Within PBE, Hf₂ZrCN₂ (Pm, #6) (remark: doubtful: it includes the strain energy of another functional's geometry) is found to have an E_mix (ref. Hf₂ZrN₃ and Hf₂ZrC₃, both P2/m) of -40.62 meV/atom.

Hf₄Zr₂C₅N (Pm, #6) was studied in PW91 (remark: doubtful: it includes the strain energy of another functional's geometry), where its E_mix (ref. Hf₂ZrN₃ and Hf₂ZrC₃, both P2/m) equals -38.08 meV/atom.